First-principles data

r2SCAN meta-GGA run on silicon at the Σ11 (113)[11̄0] symmetric tilt boundary of body-centered cubic W, solute at its minimum-energy site, area per solute 1.00 nm² finished: shortest Si-W distance from the solute = 2.50 Å, Bader charge of the Si solute = -0.52 e, Voronoi volume of the Si solute = 14.3 Å³
GGA-PBEsol run on monolayer PbTe in the SnS structure, relaxed from a polar initial structure (remark: not checked against measurements; it has no polar well) finished: valence band maximum relative to the vacuum above = -4.494 eV, conduction band minimum relative to the vacuum above = -3.345 eV
DD-r²SCAN run on Ge, S–vacancy pair, lowest formation energy configuration for each q finished: lowest principal value of the elastic dipole (positive if it expands the crystal) (charge -1, Fermi level at the valence band top) = -14.8 eV, middle principal value of the elastic dipole (positive if it expands the crystal) (charge -1, Fermi level at the valence band top) = -6.1 eV, highest principal value of the elastic dipole (positive if it expands the crystal) (charge -1, Fermi level at the valence band top) = -1.6 eV
r2SCAN meta-GGA run on cubic Si [Fd3̄m, no. 227], substitutional Nb on the Si site at a perfect screw dislocation, Burgers vector 1/2⟨110⟩, line along ⟨110⟩, core structure: glide set, reconstructed with a double period, one defect per 15.4 Å of line (remark: this method missed its lab check) finished: binding energy to the dislocation (positive if they attract, charge 0) = 1.72 eV
HSE06 hybrid DFT run on Si2N2O [Cmc21], Ni on Si's site, net spin 5 μB at charge +1 and 4 μB at charge 0 (remark: the spin is unsure; such barriers missed their lab check, and real ones can be far lower) finished: classical capture barrier from the configuration-coordinate curves (hole capture at charge 0) = 0.03 eV, Marcus capture barrier (hole capture at charge 0) = 0.03 eV
PBE0-D3(BJ)/SMD//B3LYP-D4 run on Si–O scission by H₂PO₄⁻(aq) at the Si(OH)₂-O linkage of the ring cluster Si(OH)₂O(SiH₂O) representing strained SiO₂, 1 M etchant, 3 more waters treated explicitly, associative channel (remark: this method missed its lab check; the change with temperature is unreliable) finished: log10 of the Eyring rate per bond in s⁻¹ (80 °C, 1 mol/L of etchant) = 10.9, log10 of the Eyring rate per bond in s⁻¹ (160 °C, 1 mol/L of etchant) = 9.5
ωB97X-D3(BJ) run on saddle point for the gas-phase HfCl₄ + PH₃ → Hf(PH₂)Cl₃ + HCl protonolysis reaction, along the singlet reaction coordinate finished: magnitude of the imaginary frequency = 542 cm-1, total Hirshfeld charge on the first reactant's atoms = -0.05 e
rev-vdW-DF2 on r²SCAN+rVV10 geometries run on WO₃ glass, reaction W-O + HCl → W-Cl + H-O of one molecule with one W-O bond, for one representative 1.81 Å W–O bond, attacked W coordinated by 4 O, leaving O by 2 W, W–O–W angle 124° (remark: not checked against measurements; a learned potential made the glass; its cells are open ones, with large voids; the search is unsure in glasses with a metal) finished: energy of the molecule beside the bond before it reacts (relative to the free gas and the empty glass) = -0.47 eV
r2SCAN meta-GGA run on 4H-SiC, pair made of a substitutional As impurity at the Si site and a Si vacancy, hexagonal and quasi-cubic Si sites, net spin 3 μB at charge 0 and 2 μB at charge -1, metastable configuration at charge -1 (remark: the same atoms are lower as another defect; the spin is unsure; such energies were too low in their lab check) finished: vertical emission energy if radiative (electron capture at charge 0) = 0.83 eV, vertical photoionization energy (electron release from charge -1) = 1.35 eV, vertical emission energy if radiative (hole capture at charge -1) = 1.26 eV, vertical photoionization energy (hole release from charge 0) = 1.78 eV
r²SCAN + transition-state theory run on interstitial H in non-crystalline In-W oxide of metal ratio In:W = 5:1, structure 2, 165 atoms per cell (remark: a learned potential made the glass; the activation energy is too high, to judge by measurements on In-Ga-Zn oxides) finished: log10 of the defect's diffusivity in cm²/s (charge +1, at 100 °C) = -23.6, log10 of the defect's diffusivity in cm²/s (charge +1, at 200 °C) = -18.9, log10 of the defect's diffusivity in cm²/s (charge +1, at 300 °C) = -15.9, log10 of the defect's diffusivity in cm²/s (charge +1, at 400 °C) = -13.8
HSE06 hybrid DFT run on O_i near the Al₂SiO₅/GaN(0001) interface, 5.4 Å into the GaN from interface 2, the N face, (000-1), of GaN against Al2SiO5, bonded to 4 Ga at charge +2, bonded to 3 Ga at charge -2 (remark: one site in one model) finished: net spin moment (charge state -2) = 0.00 μB, length of the O atom's shortest bond, to Ga (charge state -2) = 1.875 Å, intrinsic atomic orbital (IAO) charge of the O atom (charge state -2) = -0.84 e
ωB97M-V//PBE0-D3(BJ) run on gas-phase reaction Nb(CF3)Cl4 → NbCl4 + CF3 (remark: not checked against measurements) finished: Gibbs energy of reaction at 700 K and 1 bar = 5 kJ/mol
HSE06-D3(BJ)//r²SCAN+rVV10 run on clean cation-polar (A) GaAs(111)-2×2 surface, reaction As4(g) → As4* (adsorption of a growth species), 1.66 nm² supercell (remark: not checked against measurements) finished: adsorption energy (negative if bound) = -0.99 eV
optB88-vdW//rev-vdW-DF2 run on cyclo[CH₂CH₂CH₂CHCH]* + * → cyclo[CH₂CH₂CHCHCH]* + H* on RuAl(110) (Al/Ru-terminated) (remark: the same calculation in rev-vdW-DF2 missed its lab check) finished: activation barrier from the adsorbed reactant = 0.38 eV, energy of the transition state relative to the gas-phase reactant = -0.95 eV
r2SCAN meta-GGA run on wurtzite AlN [P63mc], Mo on Al's site, net spin 4 μB at charge -1 and 5 μB at charge -2 (remark: such values missed their lab check) finished: relaxation energy (charge -1, from the geometry of charge -2) = 0.94 eV, Huang Rhys factor (charge -1, from the geometry of charge -2) = 34, effective phonon energy (charge -1, along the -1/-2 configuration coordinate) = 23 meV, relaxation energy (charge -2, from the geometry of charge -1) = 0.88 eV, Huang Rhys factor (charge -2, from the geometry of charge -1) = 30, effective phonon energy (charge -2, along the -1/-2 configuration coordinate) = 24 meV
HSE06 hybrid DFT run on nitrogen substituting for oxygen together with added hydrogen near the amorphous Al₂O₃/amorphous InGaZnO₄ interface, 2.5 angstroms inside the InGaZnO₄ (amorphous) from interface 1 (remark: one site in one model; includes a wider rearrangement of the stack; the passivant doesn't stay bonded at the defect; not checked against measurements) finished: binding energy (positive if bound) relative to a free H atom (charge +5 before and after) = 3.29 eV